Calculated properties

crystal; case; theory; remark; result
bare Co(0001); "tricarbonyl(trimethylenemethane)ruthenium adsorbed on a full inhibitor layer of ethanol (bound by EtOH → C2H5O* + ½ H2; 5.4 per nm²), less one molecule per cell,, 1.47 nm² cell, gas at 10 Pa"; transition-state theory on optB88-vdW//r²SCAN+rVV10; "not checked against measurements; the reference layer relaxed to a lower form; with estimated vibrations"; log10 of the equilibrium fractional coverage by the intact molecule, ignoring reactions (250 °C) -8.3
amorphous HfO2 with 6.7 OH per nm²; "HfI4 adsorbed on a full inhibitor layer of ethanol (bound by EtOH + OH* → C2H5O* + H2O; 5.9 per nm²), less one molecule per cell,, 1.19 nm² cell, gas at 10 Pa"; transition-state theory on r²SCAN+rVV10; "not checked against measurements; one patch of a glass that a learned potential made; with estimated vibrations"; log10 of the equilibrium fractional coverage by the intact molecule, ignoring reactions (250 °C) -7.6
amorphous Al2O3 with 7.2 OH per nm²; "dicarbonyl(methylcyclopentadienyl)(nitrosyl)molybdenum adsorbed on a full inhibitor layer of acetylacetone (enol) (bound by Hacac + OH* → C5H7O2* + H2O; 3.6 per nm²), less one molecule per cell,, 1.11 nm² cell, gas at 10 Pa"; transition-state theory on optB88-vdW//r²SCAN+rVV10; "not checked against measurements; one patch of a glass that a learned potential made; the slab has a lower form; with estimated vibrations"; log10 of the equilibrium fractional coverage by the intact molecule, ignoring reactions (250 °C) -6.5
clean (100) surface of TiN; "tricarbonyl(2,3-dimethylbutadiene)ruthenium adsorbed on a full inhibitor layer of butylphosphonic acid (bound by BuPO3H2 → PC4H10O3* + ½ H2; 5.6 per nm²), surface cell area 1.78 nm², p = 10 Pa"; transition-state theory on optB88-vdW//r²SCAN+rVV10; "not checked against measurements; with estimated vibrations"; log10 of the equilibrium fractional coverage by the intact molecule, ignoring reactions (250 °C) -9.5
amorphous SiO2 surface with an OH density of 4.1 nm⁻²; "(1-ethyl-1,4-cyclohexadiene)(ethylbenzene)ruthenium adsorbed on a full inhibitor layer of butylphosphonic acid (bound by BuPO3H2 + OH* → PC4H10O3* + H2O; 3.4 per nm²), surface cell area 1.45 nm², p = 10 Pa"; transition-state theory on rev-vdW-DF2//r²SCAN+rVV10; "not checked against measurements; one patch of a glass that a learned potential made; the slab has a lower form; with estimated vibrations"; log10 of the equilibrium fractional coverage by the intact molecule, ignoring reactions (250 °C) -8.8
pristine Ru(0001); "(1,3-cyclohexadiene)(p-cymene)ruthenium adsorbed on a full inhibitor layer of (dimethylamino)trimethylsilane (bound by SiMe3(NMe2) → SiC5H14N* + ½ H2; 1.9 per nm²), surface cell area 1.57 nm², p = 10 Pa"; transition-state theory on optB88-vdW//r²SCAN+rVV10; "not checked against measurements; with estimated vibrations"; log10 of the equilibrium fractional coverage by the intact molecule, ignoring reactions (250 °C) -8.6
amorphous Si3N4, surface groups: 4.3 NH2/nm² + 4.3 NH/nm²; "HfCl4 adsorbed on a full inhibitor layer of butyltrihydroxysilane (bound by Si(nBu)(OH)3 + NH2* → SiC4H11O3* + NH3; 3.4 per nm²), less one molecule per cell,, surface cell area 1.16 nm², p = 10 Pa"; transition-state theory on r²SCAN+rVV10; "not checked against measurements; one patch of a glass that a learned potential made; the reference layer relaxed to a lower form; the slab has a lower form; with estimated vibrations"; log10 of the equilibrium fractional coverage by the intact molecule, ignoring reactions (250 °C) 0.0
pristine W(110); "MoCl5 adsorbed on a full inhibitor layer of butanethiol (bound by BuSH → C4H9* + S* + ½ H2; 2.7 per nm²), surface cell area 1.48 nm², p = 10 Pa"; transition-state theory on rev-vdW-DF2//r²SCAN+rVV10; "not checked against measurements; the inhibitors move aside, over an unknown barrier; with estimated vibrations"; log10 of the equilibrium fractional coverage by the intact molecule, ignoring reactions (400 °C) 0.0
pristine Mo(110); (dimethylamino)dimethyl(octyl)silane adsorbed, surface cell area 1.54 nm², p = 10 Pa; transition-state theory on optB88-vdW//r²SCAN+rVV10; "not checked against measurements; crowded by its periodic images"; log10 of the equilibrium fractional coverage by the intact molecule, ignoring reactions (250 °C) 0.0
Si(100)-(2×1), with one H on each dimer atom; tetrakis(dimethylamido)molybdenum adsorbed, 1.18 nm² cell, gas at 10 Pa; transition-state theory on HSE06-D3(BJ)//r²SCAN+rVV10; "not checked against measurements; an electron probably moves on adsorption"; log10 of the equilibrium fractional coverage by the intact molecule, ignoring reactions (250 °C) -7.1
bare C54-TiSi2(001); "H2O adsorbed on a full inhibitor layer of (dimethylamino)trimethylsilane (bound by SiMe3(NMe2) → SiC3H9* + C2H6N*; 1.3 per nm²), 1.57 nm² cell, gas at 10 Pa"; transition-state theory on r²SCAN+rVV10; "this method missed its lab check on layers' densities and losses; the slab has a lower form"; log10 of the equilibrium fractional coverage by the intact molecule, ignoring reactions (250 °C) -5.2
amorphous TiO2 with 4.1 OH per nm²; "MoCl5 adsorbed on a full inhibitor layer of (dimethylamino)trimethylsilane (bound by SiMe3(NMe2) + H* → SiC3H9* + C2H7N; 3.4 per nm²), less one molecule per cell,, 1.46 nm² cell, gas at 10 Pa"; transition-state theory on rev-vdW-DF2//r²SCAN+rVV10; "not checked against measurements; one patch of a glass that a learned potential made; with estimated vibrations"; log10 of the equilibrium fractional coverage by the intact molecule, ignoring reactions (400 °C) -9.6